MnNiGe (#194), spins 90° spiral; PBEsol (remark: doubtful); energy relative to the ferromagnetically initialized state 32.43 meV per Mn atom